DFT results

crystal	symmetry	theory	bulk elastic modulus [GPa]	experiment
La2Ru3Ir	R-3m	DFT (r2SCAN)	160	-
LaSb3O9	Cmcm	DFT (r2SCAN)	150	-
LaNi5Zn7	Imm2	DFT (r2SCAN)	124	-
Mn3O4	I41/a	r2SCAN+U	160	Mn3O4 (hausmannite, I41/amd): bulk modulus = 137 GPa (powder, isothermal, K' assumed 4, diamond anvil cell XRD)
C5H6OS2	P2_1/c	r2SCAN+rVV10	12	-
K4UO5	P-1	DFT (r2SCAN)	44	-
DyPt2Si2	P4/nmm	DFT (r2SCAN)	169	-
YScPdCu	Amm2	DFT (r2SCAN)	86	-
ordered ZnTe0.5Se0.5	Cm	r2SCAN+rVV10	59	-
Cu3SbSe4	I-42m	DFT (r2SCAN)	65	-
YNiBC	P4/nmm	DFT (r2SCAN)	169	-
Hf4GaGeC2	P-6m2	DFT (r2SCAN)	157	-
ordered ZnSe0.5S0.5	P-4m2	DFT (r2SCAN)	72	-
Co6Sn2B	Fm-3m	DFT (r2SCAN)	167	-
SrCu2O2	I41/amd	DFT (r2SCAN)	83	-
La2PtAl3	R-3m	DFT (r2SCAN)	88	-